NaLuS2 (R-3m), +1.2% shear strain between [1-100] and [11-20] by r²SCAN -> theoretical minimum vertical band gap 3.618 eV
SnGe3TeSe3 (Pm, monoclinic), biaxial ε_∥ = +0.8%, (001) plane by HSE06@PBE -> theoretical minimum vertical band gap 1.156 eV
platinum disulfide (PtS2), 2D sheet by GGA-PBEsol -> theoretical minimum vertical band gap 1.829 eV
Mo3WS5Se3 (P3m1, trigonal), biaxial ε_∥ = -1.6%, (0001) plane by HSE06@PBE -> theoretical minimum vertical band gap 2.219 eV